{"formula": "Li₄Sr₃Sb₄", "sg": "No. 71", "case": "n-type carriers", "xc": "HSE06 + spin-orbit coupling", "thermoelectric power at 900 K and a carrier density of 1e+18 cm⁻³ [uV/K]": -11, "thermoelectric power at 900 K and a carrier density of 1e+19 cm⁻³ [uV/K]": -14, "thermoelectric power at 900 K and a carrier density of 1e+20 cm⁻³ [uV/K]": -43, "thermoelectric power at 900 K and a carrier density of 1e+21 cm⁻³ [uV/K]": -38}
{"formula": "Ag₂CdSnSe₄", "sg": "No. 121", "case": "p-type transport", "xc": "HSE06 + spin-orbit coupling", "thermoelectric power at 900 K and a carrier density of 1e+18 cm⁻³ [uV/K]": 192, "thermoelectric power at 900 K and a carrier density of 1e+19 cm⁻³ [uV/K]": 480, "thermoelectric power at 900 K and a carrier density of 1e+20 cm⁻³ [uV/K]": 300, "thermoelectric power at 900 K and a carrier density of 1e+21 cm⁻³ [uV/K]": 144}
{"formula": "Ca(BF₄)₂ (calcium tetrafluoroborate)", "sg": "No. 12", "case": "n-type carriers", "xc": "r2SCAN + spin-orbit coupling", "thermoelectric power at 900 K and a carrier density of 1e+18 cm⁻³ [uV/K]": -602, "thermoelectric power at 900 K and a carrier density of 1e+19 cm⁻³ [uV/K]": -404, "thermoelectric power at 900 K and a carrier density of 1e+20 cm⁻³ [uV/K]": -214, "thermoelectric power at 900 K and a carrier density of 1e+21 cm⁻³ [uV/K]": -70}
{"formula": "K₂UO₄ (potassium uranate)", "sg": "No. 139", "case": "n-type carriers", "xc": "HSE06 + spin-orbit coupling", "thermoelectric power at 900 K and a carrier density of 1e+18 cm⁻³ [uV/K]": -757, "thermoelectric power at 900 K and a carrier density of 1e+19 cm⁻³ [uV/K]": -559, "thermoelectric power at 900 K and a carrier density of 1e+20 cm⁻³ [uV/K]": -362, "thermoelectric power at 900 K and a carrier density of 1e+21 cm⁻³ [uV/K]": -179}
{"formula": "CdZnO2", "sg": "P-4m2", "case": "holes", "xc": "HSE06 + spin-orbit coupling", "thermoelectric power at 900 K and a carrier density of 1e+18 cm⁻³ [uV/K]": 795, "thermoelectric power at 900 K and a carrier density of 1e+19 cm⁻³ [uV/K]": 598, "thermoelectric power at 900 K and a carrier density of 1e+20 cm⁻³ [uV/K]": 402, "thermoelectric power at 900 K and a carrier density of 1e+21 cm⁻³ [uV/K]": 220}
{"formula": "Sc₂Mo₃Si₄", "sg": "No. 62", "case": "n-type carriers", "xc": "r2SCAN + spin-orbit coupling", "remark": "The undoped crystal's own electrons and holes change the coefficient by 10 μV/K or more up to 10²¹ per cm³ at 300 K, up to 10²¹ at 600 K and up to 10²¹ at 900 K, and the second set's often at heavier doping and lower temperature too. Those values, of which some even have their sign reversed, hang on the overlap, and on giving electrons and holes the same relaxation time. HSE06 gives these bands no gap", "thermoelectric power at 900 K and a carrier density of 1e+18 cm⁻³ [uV/K]": -14, "thermoelectric power at 900 K and a carrier density of 1e+19 cm⁻³ [uV/K]": -15, "thermoelectric power at 900 K and a carrier density of 1e+20 cm⁻³ [uV/K]": -18, "thermoelectric power at 900 K and a carrier density of 1e+21 cm⁻³ [uV/K]": -44}
{"formula": "K₂PdC₂", "sg": "No. 164", "case": "p-type transport", "xc": "r2SCAN + spin-orbit coupling", "thermoelectric power at 900 K and a carrier density of 1e+18 cm⁻³ [uV/K]": 801, "thermoelectric power at 900 K and a carrier density of 1e+19 cm⁻³ [uV/K]": 607, "thermoelectric power at 900 K and a carrier density of 1e+20 cm⁻³ [uV/K]": 408, "thermoelectric power at 900 K and a carrier density of 1e+21 cm⁻³ [uV/K]": 210}
{"formula": "Cu2SiSeS2", "sg": "Imm2", "case": "holes", "xc": "HSE06 + spin-orbit coupling", "thermoelectric power at 900 K and a carrier density of 1e+18 cm⁻³ [uV/K]": 656, "thermoelectric power at 900 K and a carrier density of 1e+19 cm⁻³ [uV/K]": 473, "thermoelectric power at 900 K and a carrier density of 1e+20 cm⁻³ [uV/K]": 276, "thermoelectric power at 900 K and a carrier density of 1e+21 cm⁻³ [uV/K]": 101}
{"formula": "elpasolite-type (NH₄)₂NaAlF₆", "case": "p-type transport", "xc": "HSE06 + spin-orbit coupling", "remark": "The holes are so heavy that they may hop rather than move in bands, which the calculation assumes", "thermoelectric power at 900 K and a carrier density of 1e+18 cm⁻³ [uV/K]": 910, "thermoelectric power at 900 K and a carrier density of 1e+19 cm⁻³ [uV/K]": 712, "thermoelectric power at 900 K and a carrier density of 1e+20 cm⁻³ [uV/K]": 513, "thermoelectric power at 900 K and a carrier density of 1e+21 cm⁻³ [uV/K]": 314}
{"formula": "ZnSb₂F₁₂ (zinc hexafluoroantimonate)", "sg": "No. 2", "case": "p-type transport", "xc": "r2SCAN + spin-orbit coupling", "remark": "The holes are so heavy that they may hop rather than move in bands, which the calculation assumes", "thermoelectric power at 900 K and a carrier density of 1e+18 cm⁻³ [uV/K]": 915, "thermoelectric power at 900 K and a carrier density of 1e+19 cm⁻³ [uV/K]": 716, "thermoelectric power at 900 K and a carrier density of 1e+20 cm⁻³ [uV/K]": 518, "thermoelectric power at 900 K and a carrier density of 1e+21 cm⁻³ [uV/K]": 320}
{"formula": "ordered Ba₀.₅Sr₀.₅CuSF", "sg": "No. 99", "case": "p-type transport", "xc": "r2SCAN + spin-orbit coupling", "thermoelectric power at 900 K and a carrier density of 1e+18 cm⁻³ [uV/K]": 749, "thermoelectric power at 900 K and a carrier density of 1e+19 cm⁻³ [uV/K]": 551, "thermoelectric power at 900 K and a carrier density of 1e+20 cm⁻³ [uV/K]": 353, "thermoelectric power at 900 K and a carrier density of 1e+21 cm⁻³ [uV/K]": 157}
{"formula": "scotlandite (lead sulfite)", "case": "n-type carriers", "xc": "r2SCAN + spin-orbit coupling", "thermoelectric power at 900 K and a carrier density of 1e+18 cm⁻³ [uV/K]": -762, "thermoelectric power at 900 K and a carrier density of 1e+19 cm⁻³ [uV/K]": -564, "thermoelectric power at 900 K and a carrier density of 1e+20 cm⁻³ [uV/K]": -367, "thermoelectric power at 900 K and a carrier density of 1e+21 cm⁻³ [uV/K]": -183}
{"formula": "gunningite (ZnSO₄·H₂O)", "case": "n-type carriers", "xc": "HSE06 + spin-orbit coupling", "thermoelectric power at 900 K and a carrier density of 1e+18 cm⁻³ [uV/K]": -546, "thermoelectric power at 900 K and a carrier density of 1e+19 cm⁻³ [uV/K]": -350, "thermoelectric power at 900 K and a carrier density of 1e+20 cm⁻³ [uV/K]": -166}
{"formula": "BaAuScSe3", "sg": "P21/m", "case": "electrons", "xc": "r2SCAN + spin-orbit coupling", "remark": "The undoped crystal's own electrons and holes change the coefficient by 10 μV/K or more up to 10¹⁹ per cm³ at 600 K and up to 10¹⁹ at 900 K, and the second set's often at heavier doping and lower temperature too. Those values hang on the gap, and on giving electrons and holes the same relaxation time. r2SCAN usually makes a gap too narrow. HSE06 gives these bands a gap of 0.87 eV", "thermoelectric power at 900 K and a carrier density of 1e+18 cm⁻³ [uV/K]": -86, "thermoelectric power at 900 K and a carrier density of 1e+19 cm⁻³ [uV/K]": -196, "thermoelectric power at 900 K and a carrier density of 1e+20 cm⁻³ [uV/K]": -191, "thermoelectric power at 900 K and a carrier density of 1e+21 cm⁻³ [uV/K]": -55}
{"formula": "NH₄BAsO₄F", "sg": "No. 9", "case": "n-type carriers", "xc": "r2SCAN + spin-orbit coupling", "thermoelectric power at 900 K and a carrier density of 1e+18 cm⁻³ [uV/K]": -583, "thermoelectric power at 900 K and a carrier density of 1e+19 cm⁻³ [uV/K]": -385, "thermoelectric power at 900 K and a carrier density of 1e+20 cm⁻³ [uV/K]": -196, "thermoelectric power at 900 K and a carrier density of 1e+21 cm⁻³ [uV/K]": -59}
{"formula": "ZnS2O7", "sg": "P-1", "case": "holes", "xc": "HSE06 + spin-orbit coupling", "remark": "The holes are so heavy that they may hop rather than move in bands, which the calculation assumes", "thermoelectric power at 900 K and a carrier density of 1e+18 cm⁻³ [uV/K]": 818, "thermoelectric power at 900 K and a carrier density of 1e+19 cm⁻³ [uV/K]": 620, "thermoelectric power at 900 K and a carrier density of 1e+20 cm⁻³ [uV/K]": 422, "thermoelectric power at 900 K and a carrier density of 1e+21 cm⁻³ [uV/K]": 224}
{"formula": "Mg₂ZnN₂", "sg": "No. 139", "case": "p-type transport", "xc": "HSE06 + spin-orbit coupling", "thermoelectric power at 900 K and a carrier density of 1e+18 cm⁻³ [uV/K]": 775, "thermoelectric power at 900 K and a carrier density of 1e+19 cm⁻³ [uV/K]": 605, "thermoelectric power at 900 K and a carrier density of 1e+20 cm⁻³ [uV/K]": 407, "thermoelectric power at 900 K and a carrier density of 1e+21 cm⁻³ [uV/K]": 212}
{"formula": "KLaGeS4", "sg": "P21", "case": "holes", "xc": "HSE06 + spin-orbit coupling", "thermoelectric power at 900 K and a carrier density of 1e+18 cm⁻³ [uV/K]": 675, "thermoelectric power at 900 K and a carrier density of 1e+19 cm⁻³ [uV/K]": 477, "thermoelectric power at 900 K and a carrier density of 1e+20 cm⁻³ [uV/K]": 279, "thermoelectric power at 900 K and a carrier density of 1e+21 cm⁻³ [uV/K]": 93}
{"formula": "Lu₃ScO₆", "sg": "No. 148", "case": "p-type transport", "xc": "r2SCAN + spin-orbit coupling", "remark": "The holes are so heavy that they may hop rather than move in bands, which the calculation assumes", "thermoelectric power at 900 K and a carrier density of 1e+18 cm⁻³ [uV/K]": 867, "thermoelectric power at 900 K and a carrier density of 1e+19 cm⁻³ [uV/K]": 668, "thermoelectric power at 900 K and a carrier density of 1e+20 cm⁻³ [uV/K]": 470, "thermoelectric power at 900 K and a carrier density of 1e+21 cm⁻³ [uV/K]": 273}
{"formula": "BaCdSbF", "sg": "No. 129", "case": "p-type transport", "xc": "r2SCAN + spin-orbit coupling", "remark": "The undoped crystal's own electrons and holes change the coefficient by 10 μV/K or more up to 10¹⁹ per cm³ at 600 K and up to 10¹⁹ at 900 K, and the second set's often at heavier doping and lower temperature too. Those values, of which some even have their sign reversed, hang on the gap, and on giving electrons and holes the same relaxation time. r2SCAN usually makes a gap too narrow. HSE06 gives these bands a gap of 0.65 eV", "thermoelectric power at 900 K and a carrier density of 1e+18 cm⁻³ [uV/K]": -99, "thermoelectric power at 900 K and a carrier density of 1e+19 cm⁻³ [uV/K]": 129, "thermoelectric power at 900 K and a carrier density of 1e+20 cm⁻³ [uV/K]": 215, "thermoelectric power at 900 K and a carrier density of 1e+21 cm⁻³ [uV/K]": 94}
{"formula": "rhombohedral scandium fluoride", "sg": "No. 167", "case": "p-type transport", "xc": "r2SCAN + spin-orbit coupling", "remark": "The holes are so heavy that they may hop rather than move in bands, which the calculation assumes", "thermoelectric power at 900 K and a carrier density of 1e+18 cm⁻³ [uV/K]": 918, "thermoelectric power at 900 K and a carrier density of 1e+19 cm⁻³ [uV/K]": 720, "thermoelectric power at 900 K and a carrier density of 1e+20 cm⁻³ [uV/K]": 522, "thermoelectric power at 900 K and a carrier density of 1e+21 cm⁻³ [uV/K]": 323}
{"formula": "LaSeF (lanthanum fluoride selenide)", "sg": "No. 187", "case": "n-type carriers", "xc": "HSE06 + spin-orbit coupling", "thermoelectric power at 900 K and a carrier density of 1e+18 cm⁻³ [uV/K]": -505, "thermoelectric power at 900 K and a carrier density of 1e+19 cm⁻³ [uV/K]": -310, "thermoelectric power at 900 K and a carrier density of 1e+20 cm⁻³ [uV/K]": -135}
{"formula": "GaH₂(BH₄) (gallaborane)", "sg": "No. 15", "case": "n-type carriers", "xc": "HSE06 + spin-orbit coupling", "thermoelectric power at 900 K and a carrier density of 1e+18 cm⁻³ [uV/K]": -696, "thermoelectric power at 900 K and a carrier density of 1e+19 cm⁻³ [uV/K]": -498, "thermoelectric power at 900 K and a carrier density of 1e+20 cm⁻³ [uV/K]": -304, "thermoelectric power at 900 K and a carrier density of 1e+21 cm⁻³ [uV/K]": -127}
{"formula": "Sr2SnS4", "sg": "Ama2", "case": "holes", "xc": "HSE06 + spin-orbit coupling", "thermoelectric power at 900 K and a carrier density of 1e+18 cm⁻³ [uV/K]": 780, "thermoelectric power at 900 K and a carrier density of 1e+19 cm⁻³ [uV/K]": 582, "thermoelectric power at 900 K and a carrier density of 1e+20 cm⁻³ [uV/K]": 384, "thermoelectric power at 900 K and a carrier density of 1e+21 cm⁻³ [uV/K]": 191}
{"formula": "RbBO₂ (rubidium metaborate)", "sg": "No. 167", "case": "p-type transport", "xc": "r2SCAN + spin-orbit coupling", "remark": "The holes are so heavy that they may hop rather than move in bands, which the calculation assumes", "thermoelectric power at 900 K and a carrier density of 1e+18 cm⁻³ [uV/K]": 803, "thermoelectric power at 900 K and a carrier density of 1e+19 cm⁻³ [uV/K]": 604, "thermoelectric power at 900 K and a carrier density of 1e+20 cm⁻³ [uV/K]": 406, "thermoelectric power at 900 K and a carrier density of 1e+21 cm⁻³ [uV/K]": 202}
{"formula": "beta-stannous fluoride", "case": "p-type transport", "xc": "HSE06 + spin-orbit coupling", "thermoelectric power at 900 K and a carrier density of 1e+18 cm⁻³ [uV/K]": 676, "thermoelectric power at 900 K and a carrier density of 1e+19 cm⁻³ [uV/K]": 478, "thermoelectric power at 900 K and a carrier density of 1e+20 cm⁻³ [uV/K]": 284, "thermoelectric power at 900 K and a carrier density of 1e+21 cm⁻³ [uV/K]": 115}
{"formula": "grumiplucite (Bi₂HgS₄)", "case": "n-type carriers", "xc": "HSE06 + spin-orbit coupling", "thermoelectric power at 900 K and a carrier density of 1e+18 cm⁻³ [uV/K]": -548, "thermoelectric power at 900 K and a carrier density of 1e+19 cm⁻³ [uV/K]": -353, "thermoelectric power at 900 K and a carrier density of 1e+20 cm⁻³ [uV/K]": -178, "thermoelectric power at 900 K and a carrier density of 1e+21 cm⁻³ [uV/K]": -46}
{"formula": "AgAlTeS", "sg": "No. 24", "case": "n-type carriers", "xc": "r2SCAN + spin-orbit coupling", "thermoelectric power at 900 K and a carrier density of 1e+18 cm⁻³ [uV/K]": -454, "thermoelectric power at 900 K and a carrier density of 1e+19 cm⁻³ [uV/K]": -261, "thermoelectric power at 900 K and a carrier density of 1e+20 cm⁻³ [uV/K]": -104}
{"formula": "C₁₆H₁₁Cl₄CsO₆", "sg": "No. 2", "case": "p-type transport", "xc": "HSE06 + spin-orbit coupling", "remark": "The holes are so heavy that they may hop rather than move in bands, which the calculation assumes", "thermoelectric power at 900 K and a carrier density of 1e+18 cm⁻³ [uV/K]": 759, "thermoelectric power at 900 K and a carrier density of 1e+19 cm⁻³ [uV/K]": 561, "thermoelectric power at 900 K and a carrier density of 1e+20 cm⁻³ [uV/K]": 362, "thermoelectric power at 900 K and a carrier density of 1e+21 cm⁻³ [uV/K]": 154}
{"formula": "Sr₂InTaO₆", "sg": "No. 87", "case": "n-type carriers", "xc": "r2SCAN + spin-orbit coupling", "thermoelectric power at 900 K and a carrier density of 1e+18 cm⁻³ [uV/K]": -729, "thermoelectric power at 900 K and a carrier density of 1e+19 cm⁻³ [uV/K]": -531, "thermoelectric power at 900 K and a carrier density of 1e+20 cm⁻³ [uV/K]": -337, "thermoelectric power at 900 K and a carrier density of 1e+21 cm⁻³ [uV/K]": -167}
{"formula": "α-Ga₄GeO₈", "case": "n-type carriers", "xc": "r2SCAN + spin-orbit coupling", "thermoelectric power at 900 K and a carrier density of 1e+18 cm⁻³ [uV/K]": -477, "thermoelectric power at 900 K and a carrier density of 1e+19 cm⁻³ [uV/K]": -282, "thermoelectric power at 900 K and a carrier density of 1e+20 cm⁻³ [uV/K]": -114}
{"formula": "BaGeSi₃O₉", "sg": "No. 188", "case": "p-type transport", "xc": "r2SCAN + spin-orbit coupling", "thermoelectric power at 900 K and a carrier density of 1e+18 cm⁻³ [uV/K]": 796, "thermoelectric power at 900 K and a carrier density of 1e+19 cm⁻³ [uV/K]": 598, "thermoelectric power at 900 K and a carrier density of 1e+20 cm⁻³ [uV/K]": 400, "thermoelectric power at 900 K and a carrier density of 1e+21 cm⁻³ [uV/K]": 203}